First-principles data

With DFT-r2SCAN, we obtain for Nb10Ge6S (P-31m, trigonal) a states at the Fermi level per eV per atom of its element (Nb 4d) of 0.68, a states at the Fermi level per eV per atom of its element (Ge 4s) of 0.009, a states at the Fermi level per eV per atom of its element (Ge 4p) of 0.076 and a states at the Fermi level per eV per atom of its element (S 3p) of 0.080.
Calculations on MgZrIr2 (P4/mmm, tetragonal) with DFT-r2SCAN yield a states at the Fermi level per eV per atom of its element (Zr 4d) of 0.14 and a states at the Fermi level per eV per atom of its element (Ir 5d) of 0.40.